{"formula": "clean Ge(100)-p(2×2) surface with asymmetric dimers", "case": "Mo atom (bonded to O and 4 Cl) of intact adsorbed MoOCl4, surface coverage 0.78 nm⁻²", "xc": "r²SCAN ΔSCF on r²SCAN+rVV10 geometries", "remark": "not checked against measurements; at best metastable, as a reacted form is lower; less sure, as electrons probably drifted into a level that the hole pulls down; less sure for a transition metal in a compound", "Mo 3d5/2 core-level binding energy shift ΔEB referenced to Mo coordinated by O and 4 Cl in the free MoOCl₄ molecule [eV]": -5.02, "ΔBE_final(Mo 3d5/2) vs. Mo bonded to O and 4 Cl in gas-phase MoOCl₄ [eV]": -2.01}
{"formula": "amorphous In-Ga-Zn oxide (In:Ga:Zn = 2:1:3)", "case": "O atom (bonded to 2 In and 2 Zn; 2.80 Å from the defect) at an O vacancy (charge 0; the missing O was bonded to 2 In, 1 Ga and 1 Zn; nearest metals In at 2.3 Å, In at 2.4 Å, Zn at 2.5 Å, Ga at 3.0 Å and Zn at 3.2 Å)", "xc": "r²SCAN", "remark": "such values missed their lab check; a learned potential made the glass", "nuclear quadrupole coupling constant C_Q of ¹⁷O [MHz]": 2.73, "electric-field-gradient (EFG) asymmetry η": 0.41}
{"formula": "H at an interstitial site in amorphous Sn-Zn oxide (Sn:Zn = 1:1 at. ratio)", "case": "sample-averaged", "xc": "HSE06 + transition-state theory with r²SCAN prefactors", "remark": "a learned potential made the glass; the activation energy is too high, to judge by measurements on In-Ga-Zn oxides", "Ea(D) of the defect (q = +1, 100–400 °C) [eV]": 1.17}
{"formula": "InP", "sg": "F4̄3m", "case": "Sb_P at the In core of the 90° Shockley partial dislocation, Burgers vector 1/6⟨112⟩, line along ⟨110⟩, glide plane (111), core structure: glide set, with the double-period reconstruction, one defect per 16.7 Å of line", "xc": "HSE06 on r²SCAN geometries", "remark": "the same calculation in r2SCAN missed its lab check in Si; the core shifts or is rebuilt, so it depends on the defects' spacing; includes the potential of a charged line, which depends on the cell", "Eb to the dislocation (Eb > 0 attractive), EF − E_VBM = 0.82 eV [eV]": 0.74, "Eb to the dislocation (Eb > 0 attractive), EF − E_VBM = 1.35 eV [eV]": 0.56}
{"formula": "OH adsorbed on GaN(10-10), with one NH2 on each top Ga and one H on each top N", "case": "coverage 1.01 per nm², intact", "xc": "RPBE-D3//r²SCAN+rVV10", "remark": "not checked against measurements; at best metastable, as a reacted form is lower in r2SCAN+rVV10", "E_slab+ads − E_slab − E_ads,free [eV]": -0.94}
{"formula": "*SiH₃N(CH₃)₂ → *SiH₂N(CH₃)₂ + *H on the Si/Ti-terminated Ti₅Si₃(0001) facet", "xc": "harmonic transition-state theory on rev-vdW-DF2", "remark": "this method missed its lab check on barriers; the program warned about an electronic state; it probably has a faster way to split", "base-10 logarithm of the forward reaction rate constant in s⁻¹ at 200 °C": 10.2, "base-10 logarithm of the forward reaction rate constant in s⁻¹ at 300 °C": 10.7, "base-10 logarithm of the forward reaction rate constant in s⁻¹ at 400 °C": 11.1, "log10 of the site-normalized backward rate constant in s⁻¹ at unit coverages, 300 °C": -0.2, "log10 γ at 300 °C, γ = reaction probability per gas-surface collision": 0.0}
{"formula": "monoclinic ZrO₂", "case": "chromium atom occupying a zirconium lattice site, charge 0, spin 1, about C1 symmetry, nucleus: Zr with 7 O at 2.06 to 2.28 Å, 3.27 Å from the atom with the most spin", "xc": "r²SCAN on HSE06 geometries", "remark": "not checked against measurements", "quadrupolar coupling constant of ⁹¹Zr [MHz]": -25.5}
{"formula": "w-AlN", "case": "aluminum vacancy adjacent to the nitrogen vacancy, total magnetic moment 1 μB for q = +3 and 0 μB for q = +2, metastable configuration at q = +2", "xc": "HISS", "remark": "the spin is unsure; may be a broken-symmetry spin state", "generalized coordinate change ΔQ, charge states +3/+2 [amu^½ Å]": 1.36, "maximum atomic displacement between charge states +3 and +2 [angstrom]": 0.16}